Calculated properties

formula & case & functional & log10 of the backward rate constant in s⁻¹ (300 °C, per site at unit coverages) \\
\hline
loss of H from Ru(acac)* to give Ru(CH3C(O)CHC(CH2)O)* and H* on Ru(10-11) & acac: acetylacetonate & harmonic transition-state theory on RPBE//rev-vdW-DF2 & 7.2 \\